Simulation summary

compound & symmetry & case & functional & result \\
\hline
MoP$_2$ (molybdenum diphosphide) & C2/m & uniaxial [001] strain of +1.2% & r2SCAN & volume per atom 15 Å³ per atom \\
Bi1 Cu1 Te1 & C2/c & - & r2SCAN & incompressibility 29 GPa \\
Bi1 S2 Y2 & I4/mmm & - & HSE06 & enthalpy of formation -1.5 eV atom⁻¹ \\
Ni1 Rh3 & P6$_3$/mmc & - & PET-OMat-S (machine-learned potential) & enthalpy of formation 0.1 eV atom⁻¹ \\